DFT results

At the r2SCAN meta-GGA level, Cu2RhZr3 [Cmmm] shows a hyperbolic bandwidth of 0.00 eV and an average interband ε₂ between 800 and 2500 nm of 49.
According to r2SCAN meta-GGA, LaPdAl2 [Cmcm] has a hyperbolic bandwidth of 0.00 eV and an average interband ε₂ between 800 and 2500 nm of 31.
At the r2SCAN meta-GGA level, Ga8Cu3Ca3 [C2/m] shows a hyperbolic bandwidth of 0.00 eV and an average interband ε₂ between 800 and 2500 nm of 51.
At the r2SCAN meta-GGA level, CrInSeF2 [P4/mmm] shows a hyperbolic bandwidth of 0.38 eV and an average interband ε₂ between 800 and 2500 nm of 2.5.
At the r2SCAN meta-GGA level, La2Au2In3 [C2/m] shows a hyperbolic bandwidth of 0.00 eV and an average interband ε₂ between 800 and 2500 nm of 42.
At the r2SCAN meta-GGA level, YHf2Pt2 [I4/mmm] shows a hyperbolic bandwidth of 0.00 eV and an average interband ε₂ between 800 and 2500 nm of 24.
According to r2SCAN meta-GGA, La2Cu3AuGa4 [P-4m2] has a hyperbolic bandwidth of 0.00 eV and an average interband ε₂ between 800 and 2500 nm of 32.
At the r2SCAN meta-GGA level, Ga3Zn [P4/mmm] shows a hyperbolic bandwidth of 0.00 eV and an average interband ε₂ between 800 and 2500 nm of 46.
According to r2SCAN meta-GGA, BiAlGa [P-1] has a hyperbolic bandwidth of 0.00 eV and an average interband ε₂ between 800 and 2500 nm of 64.
According to r2SCAN meta-GGA, Sn4Ag4Sr3 [Immm] has a hyperbolic bandwidth of 0.00 eV and an average interband ε₂ between 800 and 2500 nm of 25.
At the r2SCAN+rVV10 level, Y6CTe5 [C2/m] shows a hyperbolic bandwidth of 0.00 eV and an average interband ε₂ between 800 and 2500 nm of 8.1.
According to r2SCAN meta-GGA, SnZn2Y5 [I4/mcm] has a hyperbolic bandwidth of 0.00 eV and an average interband ε₂ between 800 and 2500 nm of 39.
At the r2SCAN meta-GGA level, ordered Sr0.5Ca0.5Mg [P4/mmm] shows a hyperbolic bandwidth of 0.00 eV and an average interband ε₂ between 800 and 2500 nm of 12.
According to r2SCAN meta-GGA, Rh4Sb [I4/m] has a hyperbolic bandwidth of 0.00 eV and an average interband ε₂ between 800 and 2500 nm of 73.
At the r2SCAN+rVV10 level, BiAuCu [P-3m1] shows a hyperbolic bandwidth of 0.00 eV and an average interband ε₂ between 800 and 2500 nm of 48.
According to r2SCAN meta-GGA, Y2LaSi6 [P6/mmm] has a hyperbolic bandwidth of 0.00 eV and an average interband ε₂ between 800 and 2500 nm of 44.
At the r2SCAN meta-GGA level, ZnCoCaP [P4/nmm] shows a hyperbolic bandwidth of 0.02 eV and an average interband ε₂ between 800 and 2500 nm of 36.
According to r2SCAN meta-GGA, Zn3Ba2 [Cmce] has a hyperbolic bandwidth of 0.00 eV and an average interband ε₂ between 800 and 2500 nm of 40.
According to r2SCAN meta-GGA, In2Ni2La [C2/m] has a hyperbolic bandwidth of 0.00 eV and an average interband ε₂ between 800 and 2500 nm of 32.
At the r2SCAN meta-GGA level, GaZnNiSr [R3m] shows a hyperbolic bandwidth of 0.00 eV and an average interband ε₂ between 800 and 2500 nm of 23.
At the r2SCAN+rVV10 level, La5HgTe4 [I4/m] shows a hyperbolic bandwidth of 0.00 eV and an average interband ε₂ between 800 and 2500 nm of 26.
According to r2SCAN meta-GGA, AlMg5Sc6 [Cmmm] has a hyperbolic bandwidth of 0.00 eV and an average interband ε₂ between 800 and 2500 nm of 23.
At the r2SCAN meta-GGA level, ZrHfCSe [P63mc] shows a hyperbolic bandwidth of 0.00 eV and an average interband ε₂ between 800 and 2500 nm of 30.
At the r2SCAN meta-GGA level, ZnCa2 [I4/mmm] shows a hyperbolic bandwidth of 0.00 eV and an average interband ε₂ between 800 and 2500 nm of 23.